PET-MAD-S 1.6 (machine-learned potential) run on ordered In0.8Ga0.2P0.4As0.6 (space group Imm2) finished: Debye temperature (elastic) = 267.9 K
PET-OMAD-S (machine-learned potential) run on InSc3Ga2N6 (space group Cm) finished: Debye temperature (elastic) = 654.4 K
DFT-r2SCAN run on L10 NiCu (space group P4/mmm) finished: Debye temperature (elastic) = 414.7 K
MACE-MPA-0 (machine-learned potential) run on ordered Ba0.5Sr0.5HfO3 (space group Fm-3m) finished: Debye temperature (elastic) = 483.2 K
DFT-PBEsol run on ordered CdSe0.5S0.5 (space group P-4m2) finished: Debye temperature (elastic) = 198.2 K
DFT-PBE run on Mg4CdSe5 (space group R3m) finished: Debye temperature (elastic) = 231.8 K
SevenNet-0 (machine-learned potential) run on ordered ScInAl1.5Ga0.5O6 (space group R3) finished: Debye temperature (elastic) = 588.1 K
DFT-PBEsol run on ordered Al0.75Ga0.25P (space group Pm) finished: Debye temperature (elastic) = 490.9 K
DFT-PBEsol run on Al5As4Sb (space group I-4m2) finished: Debye temperature (elastic) = 354.4 K
PET-OMAD-S (machine-learned potential) run on zinc-blende Si0.5Ge0.5 (space group F-43m) finished: Debye temperature (elastic) = 409.8 K
SevenNet-0+D3(BJ) (machine-learned potential) run on AlInGa2O6 (space group R3) finished: Debye temperature (elastic) = 555.1 K
DFT-PBEsol run on Sc2AlN3 (space group Immm) finished: Debye temperature (elastic) = 924.5 K
DFT-PBE run on ordered CdTe0.5Se0.5 (space group P-4m2) finished: Debye temperature (elastic) = 169.2 K
DFT (LDA) run on ordered InSb0.25As0.25P0.5 (space group P-42m) (remark: doubtful) finished: Debye temperature (elastic) = 228.1 K
MACE-MPA-0 (machine-learned potential) run on ordered Mg0.5Cd0.25Zn0.25S (space group Pm) finished: Debye temperature (elastic) = 294.3 K
DFT-PBEsol run on ordered ThSi0.5Ge0.5 (space group Pmc2_1) finished: Debye temperature (elastic) = 231.4 K
DFT-PBEsol run on MgZnSnGeO6 (space group R3) finished: Debye temperature (elastic) = 502.7 K
DFT-r2SCAN run on In6AsP2Sb3 (space group P31m) (remark: doubtful: the k-mesh, or the interpolation on it, may be too coarse) finished: Debye temperature (elastic) = 215.6 K
r2SCAN+D3(BJ)-ATM run on AlIn2N3 (space group Cm) finished: Debye temperature (elastic) = 486.0 K
MACE-MPA-0 (machine-learned potential) run on PtZrGe2 (space group Pmma) finished: Debye temperature (elastic) = 278.0 K
SevenNet-l3i5 (machine-learned potential) run on Ta2Na3SbO9 (space group P-3m1) finished: Debye temperature (elastic) = 583.7 K
DFT-PBE run on CuNaBaO2 (space group C2/c) finished: Debye temperature (elastic) = 205.9 K
DFT-PBEsol run on ThBaTe4 (space group C2/m) finished: Debye temperature (elastic) = 176.2 K
SevenNet-0 (machine-learned potential) run on La2BC3 (space group Amm2) finished: Debye temperature (elastic) = 300.8 K